Calculated properties

Formula & Symmetry & Case & Functional & Remark & Result \\
\hline
tetragonal SiS$_{2}$ & - & Ni-on-Si substitution (Ni$_\text{Si}$), 1 in 8 & BLYP & - & net spin moment of the cell 2.001 μB; largest spin moment on one atom 0.804 μB \\
ordered Ga$_{0.75}$Al$_{0.25}$P$_{0.5}$Sb$_{0.5}$ & No. 6 & neutral Sb vacancy (V$_\text{Sb}$) (next to 1 Al and 3 Ga), 32-atom cell & DFT-r2SCAN & - & net spin moment of the cell 1 μB; largest spin moment on one atom 0.179 μB \\
CaCdPH & No. 186 & neutral Cd vacancy (V$_\text{Cd}$), 32-atom cell & r2SCAN+D3(BJ)-ATM & doubtful: the moment doesn't fit the electron count, so bands are partly filled on this k-mesh & net spin moment of the cell 1.452 μB; largest spin moment on one atom 0.277 μB \\
stannite Cu$_{2}$ZnSiTe$_{4}$ & No. 121 & Ru-on-Zn substitution (Ru$_\text{Zn}$), 1 in 5 & r2SCAN0 & - & net spin moment of the cell 2 μB; largest spin moment on one atom 1.538 μB \\
wolframite-type MgMoO$_{4}$ & - & Na-on-Mo substitution (Na$_\text{Mo}$), 1 in 4 & SCAN+rVV10 & - & net spin moment of the cell 5 μB; largest spin moment on one atom 0.761 μB \\
In$_{2}$Ga$_{2}$BAs$_{5}$ & No. 8 & neutral In antisite on the As site (In$_\text{As}$) (site 1 of 5), 50-atom cell & r2SCAN+D3(BJ)-ATM & - & net spin moment of the cell 0.000 μB; largest spin moment on one atom 0.000 μB \\
IrAsTe & No. 198 & O-on-As substitution (O$_\text{As}$), 1 in 8 & TASK & doubtful: the moment doesn't fit the electron count, so bands are partly filled on this k-mesh & net spin moment of the cell 0.853 μB; largest spin moment on one atom 0.217 μB \\
NbCl$_{2}$BrI & No. 71 & S-on-Cl substitution (S$_\text{Cl}$), 1 in 12 & r2SCAN+D3(BJ) & - & net spin moment of the cell 1 μB; largest spin moment on one atom 0.495 μB \\
ordered Ba$_{0.5}$Sr$_{0.5}$SeO$_{3}$ & No. 148 & neutral H interstitial defect (H$_\text{i}$), 30-atom cell & r2SCAN+rVV10 & - & net spin moment of the cell 1 μB \\
InNH$_{5}$OF$_{4}$ & No. 2 & neutral F vacancy (V$_\text{F}$) (site 4 of 4), 24-atom cell & LMBJ & - & net spin moment of the cell 1 μB; largest spin moment on one atom 0.493 μB \\
fergusonite YTaO$_{4}$ & No. 15 & Te-on-Ta substitution (Te$_\text{Ta}$), 1 in 4 & DFT-PBEsol & - & net spin moment of the cell 1 μB; largest spin moment on one atom 0.156 μB \\
Rb2NaCuF6 & Fm-3m & Zn substituting for Cu, 1 in 4 & PBEsol+U+D3 & - & net spin moment of the cell 5 μB; largest spin moment on one atom 1.116 μB \\
Ti$_{3}$InN & No. 221 & Y-on-Ti substitution (Y$_\text{Ti}$), 1 in 24 & DFT-r2SCAN & doubtful: the moment doesn't fit the electron count, so bands are partly filled on this k-mesh & net spin moment of the cell 3.227 μB; largest spin moment on one atom 0.327 μB \\
In$_{3}$Ga$_{3}$SSe$_{5}$ & - & Zn-on-Ga substitution (Zn$_\text{Ga}$) (next to 1 In, 2 S and 1 Se) in a sheet, 1 in 9 & DFT-r2SCAN & - & net spin moment of the cell 1 μB; largest spin moment on one atom 0.140 μB \\
reidite (ZrSiO$_{4}$) & No. 88 & Cr-on-Zr substitution (Cr$_\text{Zr}$), 1 in 8 & DFT-PBEsol & - & net spin moment of the cell 2 μB; largest spin moment on one atom 1.896 μB \\
corundum-type In2O3 & R-3c & P substituting for O, 1 in 18 & DFT-PBEsol & - & net spin moment of the cell 1.062 μB; largest spin moment on one atom 0.478 μB \\